Computed values

compound & case & theory & remark & F vibrational frequency (lower of two transverse modes, frozen lattice) [cm⁻¹] & F vibrational frequency (higher of two transverse modes, frozen lattice) [cm⁻¹] \\
\hline
saddle-point configuration for an inward F hop at the (Al,Ir)-terminated IrAl(110) surface & most weakly bound F adatom at a coverage of 5.9 atoms/nm² (3 per cell), the rest remaining adsorbed, between its most stable surface site and its most stable subsurface site within 2.15 Å of the surface & rev-vdW-DF2 & a whole plane shifted sideways, so it may depend on the slab's size; the saddle leads to a state with another adatom moved & 361 & 405 \\
the transition state for diffusion of F into the Al/Rh-terminated RhAl(110) surface & the most weakly bound atom of an adsorbed layer of 10.6 F atoms/nm² (8 per cell), with the others left on the surface, between its most stable site on the surface and that 2.15 to 4.3 Å deep & rev-vdW-DF2 & the layer reconstructs the surface, and other reconstructions may be lower & 353 & 487 \\